DFT results

When the band of the O-H stretch of weakly hydrogen-bonded OH bonded to Si (one mode per cell) at the reacting site after the step Si-O-H* + HfCl4 → Si-O-HfCl3* + HCl (earlier: SiCl4 binds at O-H and loses Cl as HCl, then H2O replaces the grafted group's Cl with OH, releasing HCl (three times)) on hydroxylated (101) face of α-cristobalite SiO2 with 4.9 OH nm⁻² present as single silanols (1.6 nm² cell) is calculated with GGA-PBEsol (remark: not checked against measurements; the product may have lower forms), the infrared intensity per cell for polarization perpendicular to the surface is 170 km/mol.